| Compound | Space group | System | Functional | Theoretical minimum vertical band gap [eV] | experimental value |
|---|---|---|---|---|---|
| K$_2$SeCl$_3$I$_3$ | R3m, rhombohedral | at 2 GPa | PBE | 1.177 | - |
| lithium bismuthate | R$\bar{3}$c, rhombohedral | - | PBE0@PBE | 2.386 | LiBiO3 (Pccn): band gap = 1.63 eV |
| Bi$_3$SbSe$_2$Te$_4$ | - | 2D slab, in-plane ε$_{xx}$ = ε$_{yy}$ = +0.75% | PBE+rVV10L | 1.110 | - |
| Pb2SnS4 | Ama2 | - | PBE0@PBE | 3.239 | - |
| Li$_2$PbTa$_2$O$_7$ (lithium lead tantalum oxide) | I4/mmm, tetragonal | - | PBEsol | 2.755 | - |
| LiGaSn$_2$As$_4$ (lithium gallium tin arsenide) | I$\bar{4}$, tetragonal | at 3 GPa | PBE0@PBE | 1.586 | - |
| rhombohedral BaTiO3 | R3m | - | GW (G0W0@PBE) | 4.638 | BaTiO3 (P4mm): smallest direct gap = 3.05 eV (298 K, optical absorption) |
| Mo4SeTe7 | P3m1 | - | LDA | 0.775 | - |